First-principles data

formula & symmetry & system & theory & remark & result \\
\hline
Si0.5Ge0.5(100)-(2×1), with one H on each dimer atom & - & etch step (*Ge)2SiF2 + HF(g) + H2O(g) → (*Ge)SiF3 + *GeH + H2O(g) (HF breaking the Si-Ge back bond, with H2O as the proton's relay; once the site has reacted with 1 HF), at a site where one Si atom starts bonded to F at 1.60, F at 1.60, Ge at 2.37, Ge at 2.37 Å, 1.22 nm² cell & r2SCAN+rVV10 & not checked against measurements; one random arrangement of the alloy & pre-reaction coadsorption energy of both molecules, negative when bound -0.86 eV; overall reaction energy, separated reactants to separated products -1.16 eV; reaction energy before product desorption, relative to the separated reactants -1.30 eV; E_des of the gaseous product 0.15 eV \\
reaction 4 MoOCl3(g) + 8 HCOOH(g) → Mo(s) + 3 MoCl4(g) + 8 CO2(g) + 4 H2(g) + 4 H2O(g) & - & - & optB88-vdW//rev-vdW-DF2 & this method missed its lab check, putting depositions too far uphill & E_elec(products) − E_elec(reactants) 0.35 eV; thermodynamic driving force as ΔG of reaction at 200 °C, each gas at 1 bar -3.92 eV; thermodynamic driving force as ΔG of reaction at 300 °C, each gas at 1 bar -4.64 eV; thermodynamic driving force as ΔG of reaction at 400 °C, each gas at 1 bar -5.38 eV \\
two-dimensional SnTe monolayer with the SnS-type lattice & - & at +4% strain along the armchair axis with the other axis held, in a form with no polar shift, on the polar form's lattice & GGA-PBEsol & not checked against measurements & energy measured from that of the polar phase 9.24 meV per 4-atom cell \\
hydrogenated amorphous silicon carbide (SiC:H) with 42% H (modelled as Si40C44H60) & - & reaction Si-CH3 + HCl → Si-Cl + CH4 of one molecule with one Si-CH3 bond, mean over 3 typical bonds & rev-vdW-DF2 on r2SCAN+rVV10 geometries & barely checked against measurements; the glass is a bond-switching model; probably about 0.2 eV too low, to judge by coupled cluster on molecules; at some sites a higher saddle may lie on the way & E_TS (vs. free gas + empty glass) 1.35 eV; transition-state energy above the molecule's lowest state beside the bond 1.16 eV \\
the gas-phase abstraction Al(N(CH3)2)3 + OH → Al(CH3NCH2)(N(CH3)2)2 + H2O & - & - & r2SCAN-D4//ωB97X-D3(BJ) & - & H(products) − H(reactants) at 298 K -117.8 kJ/mol \\
monoclinic HfO2 & P21/c & C on O's site, on the O site with 3 Hf neighbours at a mean 2.08 Å, net spin 1 μB at charge +5 and 0 μB at charge +4 & DD-r2SCAN & it has rearranged away from the named sites; one charge is never the lowest (negative U); such values missed their lab check & vertical emission energy for radiative electron capture at charge state +5 1.62 eV \\
gas-phase reaction SeI2 + NH3 → SeI(NH2) + HI & - & - & CCSD(T)//PBE0-D3(BJ) & not checked against measurements & molar enthalpy of reaction, Δ_rH_m, at 298 K 66.0 kJ/mol \\
gas-phase dissociative electron attachment e⁻ + Y(vinyl)Cl2 → YCl2⁻ + C2H3 & - & - & B2GP-PLYP-D3(BJ)//ωB97X-D3(BJ) & not checked against measurements & thermodynamic threshold (T = 0 K) 1.94 eV \\
silicon carbide & No. 216 & pure shear stress on the (111) plane in the [11-2] direction & r2SCAN meta-GGA & - & volume strain ε_V under 42% applied shear strain -4.7 %; volume strain ε_V under 45.5% applied shear strain -5.7 %; volume strain ε_V under 49% applied shear strain -6.9 %; volume strain ε_V under 52.5% applied shear strain -9.0 % \\
hydroxylated m-ZrO2(-111) at a bridging OH coverage of 4.5 nm⁻² & - & surface O atom (bonded to 2 H and Zr; donating an H bond to O; 0.9 Å above the adsorbate-free surface's top heavy atom) beside reacted hexafluoroacetylacetone (enol) (split into C5HF6O2 (on Zr) and H (on O)), adsorbed at a surface density of 0.75 × 10¹⁴ per cm² & PBEsol ΔSCF on r2SCAN+rVV10 geometries & its lab check passed, but had no case like this; other products may be lower & O 1s XPS binding energy referred to the vacuum level of the surface before adsorption and calibrated to a single measured peak 538.69 eV; XPS chemical shift of O 1s from the substrate component 3.86 eV \\
gaseous Al(N(CH3)2)2(iPr-amd) & - & 10 Pa in 100 Pa of N2, iPr-amd: N,N'-diisopropylacetamidinate & unimolecular rate theory on ωB97M-V//PBE0-D3(BJ) & this method missed its lab check on main-group rates & log10 of the total rate of unimolecular breakdown in one step, in s⁻¹, at 100 °C -13.8; log10 of the total rate of unimolecular breakdown in one step, in s⁻¹, at 200 °C -7.8; log10 of the total rate of unimolecular breakdown in one step, in s⁻¹, at 300 °C -4.3; log10 of the total rate of unimolecular breakdown in one step, in s⁻¹, at 400 °C -1.9; temperature for a total one-step unimolecular decomposition rate of 0.01 s⁻¹ 395 °C \\
amorphous WO3 with 4.1 OH per nm² (a model of tungsten's native oxide) & - & reaction O-H* + Ru(acac)2(CO)2 → O-Ru(acac)(CO)2* + Hacac (Ru(acac)2(CO)2 = bis(acetylacetonato)dicarbonylruthenium), 1.46 nm² cell, gas at 10 Pa & transition-state theory on rev-vdW-DF2//r2SCAN+rVV10 & not checked against measurements; one patch of a glass that a learned potential made & k_B T² d ln k_des/dT for the gaseous product at 250 °C 0.62 eV; common logarithm of k_des in s⁻¹ for the volatile product at 250 °C 12.7 \\